formula & symmetry & case & lab value & theory & remark & result \\
\hline
trigonal RuCo$_7$Ni$_4$ & P3m1 & - & - & LDA & doubtful: it includes the strain energy of another functional's geometry & E$_f$ 0.06 eV atom⁻¹ \\
tetragonal Y$_2$PdAu$_3$Ga$_4$ & P$\bar{4}$m2 & Vac$_\text{Au}^{0}$ (4-fold site), 30-atom host supercell, chemical potentials taken from the elemental phases & - & PBEsol & - & defect formation energy 0.82 eV \\
orthorhombic LiCe$_2$O$_3$H & Immm & (100) surface, film 5.2 angstroms in thickness & - & BEEF-vdW & - & N(E) within ~0.2 eV of E$_F$ 1.277 states/eV per atom; spin polarization P close to the Fermi level 92.06 %; largest atomic spin magnetic moment 1.019 Bohr magnetons \\
Pb2Sn2SeTe3 & R3m & Sb substituting for Te (next to 6 Sn), 8.33% Sb & - & PBEsol & - & computed HOMO-LUMO energy gap ΔE$_{HL}$ 0.000 eV \\
Ag2In & P-6m2 & Zn substituting for In (site 1 of 3), 1 in 16 & - & r²SCAN & - & a 3.086 angstrom; c-axis length 27.93 angstrom; mean dopant-site bond length (CN = 12) 2.970 angstrom; ΔV/V (per-atom volumes) -1.040 % \\
cubic BaSrPdAg & F$\bar{4}$3m & - & - & PET-OMAD-S (machine-learned potential) & without LO-TO splitting & highest optical phonon frequency at Γ 108 1/cm \\
monoclinic Y$_4$CoAg & C2/c & (100) surface, film 8.1 angstroms in thickness & - & HISS & doubtful: it includes the strain energy of another functional's geometry & surface formation energy 1.01 J m-2 \\
orthorhombic InGaBP$_3$ & Imm2 & - & - & PBEsol & - & computed maximum bandgap in the neighbourhood of the Fermi energy 0.258 eV; computed HOMO-LUMO energy gap ΔE$_{HL}$ 0.258 eV \\
monoclinic GeNO$_2$ & Pm & Vac$_\text{N}^{0}$ (site 1 of 2), 32-atom supercell & - & M06-SX & doubtful: differences from other cells or methods may come from unequal k-meshes, smearings or other settings & largest atomic spin magnetic moment 2.030 Bohr magnetons \\
Mg2Zn3SSe4 & Imm2 & (100) surface, 8.0 Å film & - & PBEsol & - & ionization potential (IP) 5.90 eV \\
triclinic RbAuS$_2$O$_8$ & P$\bar{1}$ & Vac$_\text{O}^{0}$ (site 2 of 4), 36-atom host supercell, chemical potentials taken from the elemental phases & - & MACE-MPA-0 (machine-learned potential) & - & defect formation energy 1.80 eV \\
triclinic SrCa$_3$Rh & P$\bar{1}$ & - & - & MACE-MPA-0 (machine-learned potential) & without LO-TO splitting & highest optical phonon frequency at Γ 210 1/cm \\
tetragonal Au$_{10}$ZnAgSb$_2$ & I4/mmm & - & - & OFR2 & doubtful: it includes the strain energy of another functional's geometry & energy relative to the composition-weighted average of Au$_5$AgSb and Au$_5$ZnSb in their P4/mmm forms 1.841 meV atom⁻¹ \\
monoclinic Ag$_2$FeGeSe$_4$ & Pm & - & - & r2SCAN+rVV10 & - & largest atomic spin magnetic moment 3.378 Bohr magnetons \\
SrIrRh2Ga4 & R-3m & neutral Ir-on-Ga antisite (13-fold site), 32-atom cell, from the pure elements & - & r²SCAN & - & defect formation energy 2.15 eV \\
Zr4CoAg & P4/mcc & (101) surface, 6.2 Å film & - & HISS & - & computed bandgap energy 0.00 eV \\
alpha-iron(III) oxide & - & (11$\bar{2}$0) surface, film 7.0 angstroms in thickness & Fe2O3 (α, R-3c): electron affinity = 4.5 eV & r²SCAN & - & CBM depth below vacuum 5.70 eV \\
orthorhombic Cs$_2$InCrI$_3$Cl$_3$ & Fmm2 & - & - & optPBE-vdW & - & computed bandgap energy 1.02 eV \\
NbRhSi & Pnma & neutral Rh vacancy, 24-atom cell, from the pure elements & - & HSE06 & doubtful: it includes the strain energy of another functional's geometry & defect formation energy 3.68 eV \\
hexagonal HfRh$_6$SiP$_3$ & P$\bar{6}$ & - & - & TASK & - & N(E) within ~0.4 eV of E$_F$ 0.398 states/eV per atom \\
Mg2Zn3Se4Te & R3m & (11-20) surface, 6.2 Å film & - & HSEsol+SOC & - & CBM depth below vacuum 3.33 eV \\
trigonal Zr$_4$CSb$_2$As & P$\bar{3}$m1 & - & - & PET-OMAD-S (machine-learned potential) & - & polycrystalline shear modulus in the Voigt-Reuss-Hill approximation 64.77 GPa; VRH Young's modulus 165.9 GPa; elastic tensor component C$_{11}$ 175.3 GPa; elastic tensor component C$_{12}$ 81.37 GPa; elastic tensor component C$_{13}$ 105.5 GPa; elastic tensor component C$_{33}$ 212.2 GPa \\
tetragonal Ba$_2$TiSe$_4$ & I4/mmm & (100) surface, film 12.3 angstroms in thickness & - & v2-sregTM & doubtful: the cell's symmetry or starting geometry may have kept it from a lower structure & CBM depth below vacuum 4.28 eV \\
orthorhombic MgHf$_3$N & Cmcm & - & - & PBEsol & - & computed bandgap energy 0.00 eV \\